| formula | symmetry | system | functional | result |
|---|---|---|---|---|
| BiCl6Ga | R-3 | - | DFT (PBEsol) | lowest ω_opt(Γ) (< 0 if imaginary) 64.92 cm⁻¹ |
| As6Hg6RaSr2 | P-31m | - | PET-MAD-S 1.6 (machine-learned potential) | lowest ω_opt(Γ) (< 0 if imaginary) 33.05 cm⁻¹ |
| Fe4Ga3Si | Im-3m | - | MACE-MPA-0 (machine-learned potential) | lowest ω_opt(Γ) (< 0 if imaginary) 89.70 cm⁻¹ |
| SrPtCuZn | R3m | - | hybrid DFT (HSE06) | lowest ω_opt(Γ) (< 0 if imaginary) 68.00 cm⁻¹ |
| In5Ga3Te4Se4 | P3m1 | - | MACE-MPA-0+D3(BJ) (machine-learned potential) | lowest ω_opt(Γ) (< 0 if imaginary) 10.81 cm⁻¹ |
| C24H15BiF6O8S8 | P-1 | - | rVV10 | lowest ω_opt(Γ) (< 0 if imaginary) -1032 cm⁻¹ |
| La2O7Ti2 | P2_1 | - | DFT (PBEsol) | lowest ω_opt(Γ) (< 0 if imaginary) 43.05 cm⁻¹; mean electronic dielectric constant ε_∞ 5.726; long-wavelength refractive index n_∞ averaged over polarisation directions 2.393 |
| Ga2SeTe | P6_3mc | (0001)-plane biaxial strain: -1.6% | PET-OMat-S+D3(BJ) (machine-learned potential) | lowest ω_opt(Γ) (< 0 if imaginary) 17.63 cm⁻¹ |
| Co2Fe3MnPd4 | Pmm2 | - | PET-OMat-S (machine-learned potential) | lowest ω_opt(Γ) (< 0 if imaginary) 58.10 cm⁻¹ |
| CoMo5Ti2 | Pmmm | - | PET-OMat-S (machine-learned potential) | lowest ω_opt(Γ) (< 0 if imaginary) 109.7 cm⁻¹ |
| VPO5 | P42/mbc | +2% uniaxial strain along [001], other dimensions held | DFT (r2SCAN) | lowest ω_opt(Γ) (< 0 if imaginary) 32.03 cm⁻¹; mean electronic dielectric constant ε_∞ 3.818; long-wavelength refractive index n_∞ averaged over polarisation directions 1.954; optical anisotropy Δn (n_e − n_o) 0.179 |
| Co3MoW2 | Pmm2 | - | PET-OMat-S (machine-learned potential) | lowest ω_opt(Γ) (< 0 if imaginary) 61.02 cm⁻¹ |